When Ga2BP3 [Cmc21] is calculated with r2SCAN meta-GGA, the mean clamped-ion dielectric constant is 9.736 and the orientationally averaged refractive index in the long-wavelength limit is 3.120. When platinum diarsenide [C2/c] is calculated with DFT (PBEsol) (remark: doubtful), the mean clamped-ion dielectric constant is 24.77 and the orientationally averaged refractive index in the long-wavelength limit is 4.977. When PbC2N2S2 [C2/c] is calculated with r2SCAN meta-GGA, the mean clamped-ion dielectric constant is 4.963 and the orientationally averaged refractive index in the long-wavelength limit is 2.228. We ran r2SCAN meta-GGA on Rb4Pd2As3P [Pm] (remark: doubtful) and found that its mean clamped-ion dielectric constant is 6.658 and its orientationally averaged refractive index in the long-wavelength limit is 2.580.